When TaTiMoAl$_8$Ni (P3m1) is calculated with PET-OMat-S (machine-learned potential), the cell volume per atom is 15 Å^3/atom. We ran LDA on the (010) facet of Zr$_2$NiCu (P2$_1$/m) (8.3 Å thick) and found that its mean density of states in a window of roughly ±0.2 eV centred on E$_F$ is 1.035 states/eV per atom. We ran HSE on TiZnBi (I4/mmm) and found that its calculated E$_{gap}$ is 0.0 eV. When the (0001) facet of Ba$_3$CrN$_3$ (P6$_3$/m) (5.4 Å thick) is calculated with HSE, the calculated E$_{gap}$ is 0.4 eV.